DFT-PBEsol gives tungsten carbide (P6̄m2, no. 187) (WC-type structure, in shear on (0001) along [2-1-10], other stresses relaxed) (remark: not checked against measurements; in r2SCAN an instability sets in before the peak) a critical engineering shear strain at the stress peak of 23 %.